Simulation summary

With PBEsol, we obtain for MgPbSSe (No. 187) a B0 of 61 GPa.
With PBEsol, we obtain for the (11-20) surface plane of TiMoC (No. 160) (9.1 Å slab) an electron work function of 3.4 eV.
With PBEsol, we obtain for the (110) surface plane of Y4RhNi (No. 15) (12.4 Å slab) an average DOS within approximately ±0.2 eV of the Fermi level of 1.097 states/eV per atom.
With SG4, we obtain for the (11-20) surface plane of YZrB4 (No. 191) (8.0 Å slab) an electron work function of 3.2 eV.
Calculations on Hf4C2AsTe (P-6m2) with r2SCAN yield a cell parameter a of 3.472 Å and a c lattice constant of 12.76 Å.
With PET-OMat-S (machine-learned potential), we obtain for the (100) surface plane of ZrMnGe (No. 139) (11.3 Å slab) a surface energy σ of 1.9 J m-2.
With r2SCAN+D3(BJ), we obtain for the (010) surface plane of SrMg5In2 (No. 71) (8.7 Å slab) (remark: doubtful) an average DOS within approximately ±0.2 eV of the Fermi level of 0.497 states/eV per atom.
Calculations on Cs2CdGeO4 (No. 82) with HSE06 yield a ΔEf of -1.6 eV atom⁻¹.
Calculations on the (110) surface of PdCu2Al (F-43m) (4.2 Å film) with PBEsol yield a surface energy σ of 1.6 J m-2.
Calculations on a neutral O vacancy defect (Vac_{O}) (site 3 of 6) in ZrTiGe4O12 (No. 5) (36-atom host supercell) with HSE06 yield a calculated widest gap in the density of states around EF of 2.886 eV and a calculated energy separation between the highest filled and lowest empty states of 2.886 eV.
With r2SCAN, we obtain for K substituting for La (next to 3 As and 3 Se) in La8As4PSe3 (R-3m) (1 in 16) an average DOS within approximately ±0.4 eV of the Fermi level of 0.282 states/eV per atom.
With HSE06, we obtain for the (100) surface of PdAu2Zn6 (C2/m) (8.3 Å film) (remark: doubtful: it includes the strain energy of another functional's geometry) a surface energy σ of 1.2 J m-2.
With rVV10, we obtain for a 2D sheet of MnPdTe2 (No. 160) (3 monolayers) (remark: doubtful) an electron work function of 4.9 eV.
Calculations on a neutral In-on-As antisite (site 2 of 3) in In8N3As5 (Pmm2) (32-atom cell, from the pure elements) with HSE06 (remark: doubtful: it includes the strain energy of another functional's geometry) yield an E_form of 2.2 eV.
Calculations on the (11-20) surface plane of ordered AlP0.5As0.5 (No. 187) (9.1 Å slab) with HSE06 yield a calculated minimum direct band gap of 1.681 eV.
With optPBE-vdW, we obtain for YLuW2N6 (No. 15) (remark: doubtful: it includes the strain energy of another functional's geometry) an energy of mixing ΔE_mix (reference states: YWN3 and LuWN3, both in space group C2/c) of 9.962 meV atom⁻¹.
With HSE06, we obtain for the (0001) surface plane of Rh2NiAl4 (No. 166) (13.3 Å slab) a calculated band gap of 0.0 eV.
Calculations on a (110)-cut slab of SrSiAs2 (approximately 10 Å thick, indexed in the ordered unit cell, with Sb on the outermost As sites) with HSE06 yield a calculated minimum direct band gap of 1.702 eV.
With r2SCAN, we obtain for a (11-20)-cut slab of SrLaZn2Si2 (ca. 8 Å thick, in the ordered crystal's own setting) an electron work function of 3.3 eV.
With r2SCAN+D3(BJ), we obtain for a Na dopant on a Te site (Na_{Te}) in hexagonal gallium telluride (No. 194) (1 out of 16) a cell parameter a of 4.039 Å, a c lattice constant of 16.98 Å, an average distance from the dopant site to its 3 nearest neighbors of 3.169 Å and a change in average atomic volume of -1.540 %.
Calculations on WNi3Zn2 (No. 123) with r2SCAN-L yield an average DOS within approximately ±0.2 eV of the Fermi level of 0.562 states/eV per atom.
With MACE-MPA-0 (machine-learned potential), we obtain for ZrInSn (No. 63) an average volume per atom of 23 Å^3/atom.
Calculations on YRh2As2 (No. 129) with PET-MAD-S 1.6 (machine-learned potential) yield a ΔEf of -1.0 eV atom⁻¹.
Calculations on Li3In2 (No. 166) with PBEsol yield an average DOS within approximately ±0.2 eV of the Fermi level of 0.207 states/eV per atom.